{"formula": "rhombohedral NiGaO₃(1 0 0)", "sg": "R3̄, no. 148", "case": "8.2 Å thick layer", "xc": "DFT (r2SCAN)", "calculated band gap [eV]": 0.27}